{"formula": "Zn2SnGeN4", "sg": "Pmn21", "case": "(110) surface plane, Sn termination above N, from the bulk band edges", "xc": "DFT-r2SCAN", "IP [eV]": 5.12}
{"formula": "MgCd2Se2S", "sg": "Cmc21", "case": "(110) surface plane, MgCdSeS termination above CdSe, from the bulk band edges", "xc": "DFT-HSE06", "IP [eV]": 6.53}
{"formula": "GdBiO4", "sg": "P21/c", "case": "(10-1) surface plane, half a plane of O termination above 2 O, half a plane of O and Bi, from the bulk band edges", "xc": "DFT-r2SCAN", "IP [eV]": 7.04}
{"formula": "KBH4", "sg": "P42/nmc", "case": "(110) surface, ending in 2 H over KB, from the bulk band edges", "xc": "DFT-r2SCAN", "IP [eV]": 7.09}